Computed values

Crystal, Case, Functional, Remark, Work function of the bare surface [eV]
bare Al(111), "ordered monolayer of the thiol C8H18S (R-SH → RS* + ½ H2, R = octyl), 4.15 molecules per nm², 2 per cell", r2SCAN+rVV10 on rev-vdW-DF2 geometries, not checked against measurements, 4.15